DFT results

Compound, Case, Functional, Remark, ¹⁷O quadrupolar coupling constant C_Q [MHz]
amorphous InGaZnO4 (cooled at 270 K/ps), "O atom (bonded to 2 In, 1 Ga and 1 Zn; 2.77 Å from the defect) at an O vacancy (charge 0; the missing O was bonded to 2 In and 1 Zn; nearest metals Zn at 1.7 Å, In at 1.8 Å, In at 2.3 Å, Ga at 3.2 Å and Ga at 3.2 Å)", LAK on r2SCAN geometries, such values missed their lab check; a learned potential made the glass, -2.78